Simulation summary

wurtzite SnC [P63mc], Sb substituting for Sn, 1 in 18
functional: DFT (PBEsol)
lattice parameter along the a axis: 3.554 angstrom
c-axis lattice parameter: 5.821 angstrom
average distance from the dopant site to its 4 nearest neighbors: 2.158 angstrom
relative change in volume per atom: 0.506 %

AlSb [F-43m], (110) surface, 8.7 Å film
functional: DFT (PBE)
remark: doubtful: it includes the strain energy of another functional's geometry
E_surf: 0.54 J m⁻²

HfNF [Pmn21]
functional: HSEsol
calculated direct gap E_g,dir: 3.802 eV

ordered KAgSi0.5Ge0.5O3 [C2], Ag-site Zn (site 2 of 2), substituted fraction x = 1/6
functional: DFT (PBEsol)
ΔE_sub: -0.53 eV

W3Se4S2, sheet
functional: rev-vdW-DF2
ionization energy: 5.47 eV

In2Si2O7 [C2/m], (110) surface, 15.4 Å film
functional: HSE06@PBE
conduction band minimum below the vacuum level: 4.23 eV

In3P2As [Imm2], (010) face, 6.3 Å thick
functional: HSE06@PBE
calculated direct gap E_g,dir: 1.499 eV

body-centered cubic molybdenum, (110) face, 15.7 Å thick
functional: DFT (PBE)
E_surf: 2.88 J m⁻²
expt.: Mo (bcc, Im-3m): mean surface energy 2.2 J/m²

ordered TaAs0.5P0.5, (11-20) film, thickness ~10 Å, Sb replacing the outermost As atoms
functional: hybrid DFT (HSE06)
remark: doubtful: the gap is so narrow that the bands may be crossed or inverted
calculated direct gap E_g,dir: 0.177 eV

ordered Ge0.9Si0.1 [Cm], neutral vacant Ge site (site 2 of 9), silicon-rich, 30 atoms/cell
functional: PBE+D3
remark: doubtful: it includes the strain energy of another functional's geometry
energy of formation: 1.38 eV

MgZn2In2O6 [R3m]
functional: SevenNet-l3i5 (machine-learned potential)
bulk elastic modulus: 128 GPa

GaAl2P3 [Cc], (010) surface, 17.5 Å film
functional: PBE+D3(BJ)
ionization energy: 5.61 eV

ordered W0.5Mo0.5SeTe [Pm]
functional: rev-vdW-DF2
mean interlayer d-spacing: 6.961 angstrom

ordered AlP0.25As0.5Sb0.25 [Cm], (010) face, 8.1 Å thick
functional: hybrid DFT (HSE06)
conduction band minimum below the vacuum level: 4.06 eV

Mg3ZnO4 [Pm-3m], Bi substituting for Mg, 16.7% Bi
functional: DFT (r2SCAN)
lattice parameter along the a axis: 4.422 angstrom
average distance from the dopant site to its 6 nearest neighbors: 2.352 angstrom
relative change in volume per atom: 14.86 %

ordered CdS0.25Se0.5Te0.25 [P3m1], neutral vacant Se site (site 2 of 2), calculated in a cell of 32 atoms
functional: DFT (PBE)
mean radial displacement of the defect's first coordination shell (positive outward): -0.208 angstrom
maximum host-atom displacement Δr_max: 0.905 angstrom